Simulation summary

| compound | symmetry | case | theory | elastic stiffness coefficient c44 [GPa] | Poisson's ratio (Hill) | aggregate compressional wave velocity VP [km/s] | transverse acoustic velocity vT in polycrystalline form [km/s] | θD from the mean sound velocity [K] |
|---|---|---|---|---|---|---|---|---|
| RhPt5Ru4 | P4/mmm | - | MACE-MPA-0 (machine-learned potential) | 180.1 | 0.294 | 5.326 | 2.879 | 390.6 |
| Li8 Ni1 | I4/mmm | - | PET-OMat-S (machine-learned potential) | 12.12 | 0.310 | 4.860 | 2.550 | 331.7 |
| Cu2 Mg1 Y1 | Fm-3m | - | r2SCAN | 21.05 | 0.362 | 4.374 | 2.031 | 259.3 |
| Sc4CGa2 | I4/mmm | on the lattice of Y4CGa2 | PBEsol | 9.93 | 0.085 | 3.442 | 2.317 | 263.6 |